DFT results

orthorhombic Co5PdNi6(0 1 0) surface (No. 65), 10.4 Å thick by PET-OMat-S (machine-learned potential) => specific surface energy 2.58 J m⁻²